Task: estimate the rev-vdW-DF2 result for MeCHO adsorbed on bare TiN(100) (undissociated, 0.86 molecules/nm²).
Answer: shortest bond from adsorbate O to surface Ti 1.84 Å